Computed values

Task: estimate the PBEsol on HSE06 geometries result for a complex of magnesium substituting for zinc and a fluorine interstitial defect in InGaZnO4 (IGZO) (P2/m) (Ga and Zn ordered in rows, charge 0, spin 1/2, about C1 symmetry, nucleus: In with 6 O at 2.16 to 2.23 Å, 5.09 Å from the atom with the most spin) (remark: a lower, rearranged state exists).
Answer: ¹¹⁵In nuclear quadrupole coupling constant 188 MHz and Voronoi spin population of the atom -0.001 electrons

Q: What does optB88-vdW//rev-vdW-DF2 give for the reaction RhH* + H* → Rh* + H2* on Rh(111) (remark: this method puts whole depositions too far uphill)?
A: The surface reaction energy ΔE, each adsorbate in its own cell is 0.59 eV.

Task: estimate the optB88-vdW//rev-vdW-DF2 result for the elementary step CHNH* → HCN* + H* at the N/Ti-terminated (100) surface of TiN (remark: not checked against measurements).
Answer: surface reaction energy ΔE, each adsorbate in its own cell 0.88 eV

Q: What does HSE06 give for Pca2₁ Hf0.5Zr0.5O2 with 18.8% Sn on the cation sites (σ = 0, Hf13Zr13Sn6O64 SQS (one configuration), monodomain, direction 1 = longest axis, direction 3 = +P defined from the fluorite structure) (remark: not checked against measurements; uncertain, as one strain is very soft)?
A: The piezoelectric coefficient d33 is -11.6 pm/V, the piezoelectric coefficient d31 is -48.2 pm/V, the piezoelectric coefficient d32 is 2.7 pm/V, the piezoelectric coefficient d15 is -21.6 pm/V and the piezoelectric coefficient d24 is 2.2 pm/V.

Q: What does ωB97X-D3(BJ) give for gaseous RuBr4 (name: ruthenium tetrabromide)?
A: The zero-point energy is 0.099 eV, the lowest harmonic wavenumber ν̃_min is 63 cm⁻¹ and the highest harmonic frequency is 341 cm⁻¹.

Q: What does HSE06 ΔSCF on r²SCAN+rVV10 geometries give for a C atom (bonded to 3 H and Si; one of 3 alike) of intact adsorbed SiMe3Cl on bare α-Al2O3 (0001) substrate (surface coverage 0.73 nm⁻²) (remark: its lab check passed, but had no case like this; at best metastable, as a reacted form is lower)?
A: The C 1s core-level binding energy (CLBE, from the surface's pre-adsorption vacuum level, aligned to one measured peak) is 289.79 eV.

Q: What does HSE06 ΔSCF on r²SCAN+rVV10 geometries give for a C atom (bonded to 3 H and C; the higher in binding energy of 2 such) of intact adsorbed iPrOH on a-HfO2 (6.7 OH/nm²) (surface coverage 0.84 nm⁻²) (remark: not checked against measurements; one small patch, and a learned potential made the glass)?
A: The core-level C 1s binding-energy shift (relative to C bonded to 3 H and C in gaseous iPrOH) is -0.82 eV.

Task: estimate the r²SCAN result for a free-standing 1.56 nm diameter [111] nanowire of AlIr (Pm-3m) (74 atoms per unit cell, composition Al37Ir37) (remark: not checked against measurements).
Answer: excess energy with respect to bulk at 0 K 0.519 eV/atom and excess energy per unit nominal surface area at 0 K 2.42 J/m^2

Q: What does r²SCAN give for an O atom (bonded to 2 In and 2 Zn; 2.78 Å from the defect) at an O vacancy (charge 0; the missing O was bonded to 1 In and 2 Zn; nearest metals In at 1.2 Å, Zn at 2.3 Å, Zn at 2.4 Å, In at 3.0 Å and Zn at 3.1 Å) in a-In–Ga–Zn–O with cation ratio In:Ga:Zn = 2:1:3 (remark: not checked against measurements; a learned potential made the glass; includes a lasting rearrangement of the glass; with the core hole its sign may differ)?
A: The initial-state oxygen 1s core-electron binding energy minus its mean value in the film without defects is -0.31 eV and the initial-state O 1s core-level binding energy shift relative to the same atom in the defect-free structure is 0.37 eV.

Q: What does r²SCAN+rVV10 give for an O atom (bonded to H and C, and to Ir of the surface) of intact adsorbed MeOH on bare (111)-oriented iridium surface (surface coverage 0.98 nm⁻²)?
A: The O–H bond length is 0.97 angstrom, the O–C bond length is 1.44 angstrom, the O–Ir bond length to the surface is 2.23 angstrom and the height above the topmost non-hydrogen atom of the adsorbate-free surface is 2.3 angstrom.

Task: estimate the optB88-vdW//rev-vdW-DF2 result for the reaction Ru(C6H6)(chd)(g) + 6 N2H4(g) → Ru(s) + 12 HCN(g) + 13 H2(g) (chd: 1,3-cyclohexadiene) (remark: this method missed its lab check, putting depositions too far uphill).
Answer: electronic reaction energy ΔE_r 12.13 eV, Gibbs free energy of reaction at 200 °C and 1 bar partial pressure of each gas -3.77 eV, Gibbs free energy of reaction at 300 °C and 1 bar partial pressure of each gas -6.32 eV and Gibbs free energy of reaction at 400 °C and 1 bar partial pressure of each gas -8.92 eV

Q: What does r²SCAN-D4//ωB97X-D3(BJ) give for the gas-phase ion-pair formation e⁻ + Sn(nBu)Cl2 → Sn(nBu)Cl⁺ + Cl⁻ + e⁻ (remark: not checked against measurements)?
A: The thermochemical threshold E_th(0 K) is 6.88 eV.

Q: What does transition-state theory on HSE06-D3(BJ)//r²SCAN+rVV10 give for the reaction O-H* + MoOCl4 → O-MoOCl3* + HCl on model SiOCH: methylated a-SiO2, 2.8 Si-CH3 nm⁻², 1.4 OH nm⁻² (A = 1.45 nm², P = 10 Pa) (remark: r2SCAN+rVV10 missed its lab check on sticking probabilities; one patch of a glass that a learned potential made; the slab may have a lower form)?
A: The Arrhenius activation energy of the reaction from the adsorbed state at 250 °C is 0.60 eV, the log10(k/s⁻¹) from the adsorbed state at 250 °C is 6.9, the log10 of the back-reaction rate constant in s⁻¹ at 250 °C is 8.5 and the log10 of the reactive sticking probability at 250 °C is -3.0.

Q: What does rev-vdW-DF2 give for Al–I scission in adsorbed Al(CH3CH(CH2)CH3)2I yielding surface-bound Al(CH3CH(CH2)CH3)2 and I fragments on Al-terminated γ-TiAl(110) (remark: this method puts whole depositions too far uphill)?
A: The surface reaction energy ΔE, each adsorbate in its own cell is -0.06 eV.

Q: What does HSE06 give for a zinc interstitial defect in alpha-silicon nitride (P31c) (remark: a lower state may be missing; the guest may have taken a host atom's site; a further charge may be stable; the carriers may be the host's own; a charge may not be stable; this method missed its lab check)?
A: The lowest stable charge state is -4 e.

Task: estimate the PBEsol on r²SCAN geometries result for dissolved Co in W (tungsten) (Im-3m) (remark: the same calculation in r2SCAN missed its lab check on differences between solutes).
Answer: equilibrium vacancy-mechanism diffusion activation energy Q, measured from its lowest-energy site 4.85 eV

Q: What does r²SCAN give for an O atom (bonded to 2 In and 1 Ga; 2.72 Å from the defect) at interstitial H (charge +1; as a hydroxyl; nearest metals In at 2.8 Å, Ga at 2.9 Å, In at 2.9 Å, In at 3.1 Å and In at 3.1 Å) in indium gallium oxide (amorphous, 3 In per 1 Ga) (remark: such values missed their lab check; a learned potential made the glass; includes a lasting rearrangement of the glass)?
A: The ¹⁷O quadrupolar coupling constant C_Q is 4.81 MHz and the quadrupolar asymmetry is 0.44.

Task: estimate the ωB97M-V//r²SCAN+rVV10 with a CCSD(T) cluster correction result for the etch step (*Si)3SiF + HF(g) + NH3(g) → (*Si)2SiF2 + *SiH + NH3(g) (HF breaking the Si-Si back bond, with NH3 as the proton's relay) on H-terminated Si(111) with one H per top-layer Si atom (surface area of 1.15 nm² per cell) (remark: r2SCAN+rVV10 missed its lab check on barriers; a higher saddle may lie on the way; the saddle covers only a later part of the step; the saddle covers only part of the step).
Answer: reverse barrier from the adsorbed products 1.65 eV

Task: estimate the r²SCAN+rVV10 result for TiCp(NMe2)3 adsorbed on bare Cu(111) (coverage 0.67 per nm², intact).
Answer: E_def,surf 0.01 eV, ΔE_def of the adsorbate 0.14 eV, ΔE_int of the deformed adsorbate and slab -1.34 eV and dispersion component of the adsorption energy from the nonlocal correlation functional -0.83 eV

Q: What does RPBE ΔSCF on r²SCAN+rVV10 geometries give for a Ta atom (in Cl4Ta; bonded to 4 Cl, and to 4 Mo of the surface) of the adsorbed product of the step TaCl5 → TaCl4* + Cl* on bare (110)-oriented molybdenum surface (surface coverage 0.89 nm⁻²) (remark: not checked against measurements; the product may have lower forms; less sure for a transition metal in a compound)?
A: The XPS chemical shift of Ta 4f7/2 vs. Ta bonded to 5 Cl in TaCl5(g) (adsorbate-free surface work function added) is -5.71 eV.

Task: estimate the B2GP-PLYP-D3(BJ)//ωB97X-D3(BJ) result for the gas-phase dissociative ionization e⁻ + SnMe2(tBu) → SnMe(tBu) + CH3⁺ + 2 e⁻ (remark: not checked against measurements).
Answer: thermochemical threshold E_th(0 K) 11.43 eV

Q: What does HSE06 (partly with r²SCAN force constants) + T-matrix and Boltzmann transport give for calcium substituting for gallium in zinc-blende gallium(III) arsenide (net charge -1 per defect, number density 1 x 10^20/cm^3, scattering by free charge carriers excluded) (remark: the same calculation in r2SCAN missed its lab check on dopants that give free carriers; from a small supercell, whose images affect the defect strongly)?
A: The mean phonon-defect scattering rate at 0.5 THz (mass perturbation only) is 0.0019 ns⁻¹, the mean phonon-defect scattering rate at 1 THz (mass perturbation only) is 0.034 ns⁻¹, the mean phonon-defect scattering rate at 1.5 THz (mass perturbation only) is 0.23 ns⁻¹, the mean phonon-defect scattering rate at 2 THz (mass perturbation only) is 1.5 ns⁻¹, the mean phonon-defect scattering rate at 3 THz (mass perturbation only) is 11 ns⁻¹ and the mean phonon-defect scattering rate at 4 THz (mass perturbation only) is 1.8 ns⁻¹.

Q: What does scalar-relativistic LDA give for an isolated S⁰–Cr⁰ atom pair (unrestricted formalism, lowest electronic state obtained) (remark: unlike r2SCAN's)?
A: The excess of α over β electrons at an interatomic distance of 0.4 Å is 0.00, the excess of α over β electrons at an interatomic distance of 0.8 Å is 2, the excess of α over β electrons at an interatomic distance of 0.9 Å is 0.00, the excess of α over β electrons at an interatomic distance of 1.2 Å is 2, the excess of α over β electrons at an interatomic distance of 1.4 Å is 2 and the excess of α over β electrons at an interatomic distance of 1.5 Å is 2.

Task: estimate the CCSD(T)//ωB97X-D3(BJ) result for ion-pair production in the gas phase (e + SiF3Br → SiF3⁺ + Br⁻ + e) (remark: not checked against measurements).
Answer: thermochemical threshold E_th(0 K) 10.06 eV

Q: What does rev-vdW-DF2 with HSE06 band edges give for B on S's site in 2H-WS2 (P63/mmc) (with the pure elements as reservoirs) (remark: not checked against measurements)?
A: The E_form (E_F at midgap) is 3.64 eV and the stable charge state q at midgap E_F is -1 e.

Q: What does TASK on r²SCAN+rVV10 geometries give for a slab of Pca2_1 ZrO2(111) in contact on both sides with the (111) surface of short-circuited rhodium electrodes (t_FE = 6 cation layers, Rh (fcc) strained to the FE, abrupt interfaces, single domain, P referenced to Fm-3m fluorite) (remark: not checked against measurements)?
A: The out-of-plane electric field E_film (negative if opposed to the polarization P) is 0.9 MV/cm.

Q: What does ωB97M-V//ωB97X-D3(BJ) give for gaseous Nb(NEt2) (name: (diethylamido)niobium)?
A: The E(cation//rearranged cation) − E(cation//neutral) is -0.36 eV and the energy change of the anion on relaxation from the neutral geometry is -0.08 eV.

Task: estimate the r²SCAN result for C trapped at a vacancy of Co in CoAl (cobalt aluminide) (Pm-3m) (1 Co and 4 Al around the carbon atom) (remark: run without spin, though r2SCAN would give the crystal moments).
Answer: C Bader charge -2.12 e and carbon atomic volume V from Bader partitioning 14.2 Å3

Q: What does r²SCAN+rVV10//rev-vdW-DF2 give for the reaction Co(EtCp)* → Co* + (EtCp)* on Si-terminated CoSi2(111) (remark: this method puts whole depositions too far uphill)?
A: The surface reaction energy ΔE, each adsorbate in its own cell is 0.87 eV.

Task: estimate the r²SCAN result for the fcc Cu(111) / melt-quenched W5Si3 (≈ 10 Å) / fcc Cu(111) trilayer (lowest-energy of 3 small cells, bottom to top, close-packed rows parallel, twin-related leads) (remark: this method missed its lab check; a learned potential made the glass).
Answer: unrelaxed work of separation at the weakest rigid cut 2.95 J/m^2, relaxed W_sep, weakest rigid-cut plane 2.53 J/m^2, rigid W_sep at the lower Cu/W5Si3 interface 2.95 J/m^2 and unrelaxed work of separation of the W5Si3/upper Cu interface 3.42 J/m^2

Task: estimate the r²SCAN ΔSCF result for a Ga atom (neighbours O at 1.81, 1.90 and 1.96 Å; H at 1.62 Å; nearest metal In at 2.99 Å; 1.62 Å from the defect) at an O vacancy holding one H (charge +1; as H on metal; the missing O was bonded to 1 In and 2 Ga; nearest metals Ga at 1.8 Å, In at 2.0 Å, Ga at 2.7 Å, Zn at 3.2 Å and In at 3.3 Å) in a-In–Ga–Zn–O with cation ratio In:Ga:Zn = 2:1:1 (remark: not checked against measurements; a learned potential made the glass; without the cell's charged background, about 0.2 eV higher per unit of positive charge).
Answer: Ga 2p binding energy relative to the average for gallium in the defect-free film 0.31 eV

Task: estimate the HSE06 on r²SCAN+rVV10 geometries result for a slab model of the orthorhombic Pca21 Hf0.5Zr0.5O2 (101) surface (free-standing, 4 cation layers) (polar direction c, Hf/Zr/Hf/Zr plane sequence, 1×2 slab cell, O²⁻ addition (positive face) and removal (negative face), 1 of each per 74 Å² cell) (remark: this method missed its lab check; it may have no barrier to the lower form; only metastable; the k-mesh can miss a band edge).
Answer: ionization energy (IE) from the bulk VBM at the face with positive polarization charge 7.43 eV and ionization energy (IE) from the bulk VBM at the face with negative polarization charge 7.24 eV